Simulation summary

Y9Mg4Ru (P63/mmc) by r2SCAN meta-GGA -> field gradient Vzz (Ru) 10.6 ×10²¹ V/m², field gradient's asymmetry (Ru) 0.00, quadrupole coupling size (Ru) 118 MHz, highest NQR line (Ru) 35.4 MHz
Y2Rh2Ga (C2/c) by r2SCAN meta-GGA -> field gradient Vzz (Y) 6.35 ×10²¹ V/m², field gradient's asymmetry (Y) 0.87, field gradient Vzz (Rh) -13.4 ×10²¹ V/m², field gradient's asymmetry (Rh) 0.98, field gradient Vzz (Ga) -5.99 ×10²¹ V/m², field gradient's asymmetry (Ga) 0.12
monoclinic AgHgPS4 (#7) by r2SCAN meta-GGA -> field gradient Vzz (Ag) 4.02 ×10²¹ V/m², field gradient's asymmetry (Ag) 0.21, field gradient Vzz (P) -0.33 ×10²¹ V/m², field gradient's asymmetry (P) 0.36
tetragonal FePdO4 (#109) by r2SCAN+U -> field gradient Vzz (Fe) 2.69 ×10²¹ V/m², field gradient's asymmetry (Fe) 0.67
tetragonal ScGeSbO6 (#102) by r2SCAN meta-GGA -> field gradient Vzz (Sc) 2.72 ×10²¹ V/m², field gradient's asymmetry (Sc) 0.12, quadrupole coupling size (Sc) 14.5 MHz, highest NQR line (Sc) 3.10 MHz, field gradient Vzz (Ge) -2.22 ×10²¹ V/m², field gradient's asymmetry (Ge) 0.40
trigonal VMo3Ga2C2 (#156) by r2SCAN meta-GGA -> field gradient Vzz (V) 0.80 ×10²¹ V/m², field gradient's asymmetry (V) 0.00, quadrupole coupling size (V) 1.00 MHz, highest NQR line (V) 0.215 MHz
monoclinic Ca4NiAg (#15) by r2SCAN meta-GGA -> field gradient Vzz (Ni) 1.30 ×10²¹ V/m², field gradient's asymmetry (Ni) 0.18, quadrupole coupling size (Ni) 5.11 MHz, highest NQR line (Ni) 2.57 MHz, field gradient Vzz (Ag) 2.41 ×10²¹ V/m², field gradient's asymmetry (Ag) 0.74
La2MnZnN (P4/mmm) by r2SCAN meta-GGA -> field gradient Vzz (La) -22.0 ×10²¹ V/m², field gradient's asymmetry (La) 0.12, quadrupole coupling size (La) 109 MHz, highest NQR line (La) 23.4 MHz, field gradient Vzz (Mn) -15.6 ×10²¹ V/m², field gradient's asymmetry (Mn) 0.00
tetragonal CuMnOSe (#129) by r2SCAN meta-GGA -> field gradient Vzz (Cu) -6.51 ×10²¹ V/m², field gradient's asymmetry (Cu) 0.03, quadrupole coupling size (Cu) 34.6 MHz, highest NQR line (Cu) 17.3 MHz, field gradient Vzz (Mn) 1.41 ×10²¹ V/m², field gradient's asymmetry (Mn) 0.26
monoclinic Ba3ScGa2O8 (#12) by r2SCAN meta-GGA -> field gradient Vzz (Sc) 2.53 ×10²¹ V/m², field gradient's asymmetry (Sc) 0.82, quadrupole coupling size (Sc) 13.4 MHz, highest NQR line (Sc) 2.67 MHz, field gradient Vzz (Ga) -2.27 ×10²¹ V/m², field gradient's asymmetry (Ga) 0.07
Ca5Y (P2/m) by r2SCAN meta-GGA -> field gradient Vzz (Y) -2.48 ×10²¹ V/m², field gradient's asymmetry (Y) 0.76
NaCuPaS3 (Cmcm) by r2SCAN meta-GGA -> field gradient Vzz (Na) -0.28 ×10²¹ V/m², field gradient's asymmetry (Na) 0.99, quadrupole coupling size (Na) 0.705 MHz, highest NQR line (Na) 0.406 MHz, field gradient Vzz (Cu) -0.62 ×10²¹ V/m², field gradient's asymmetry (Cu) 0.26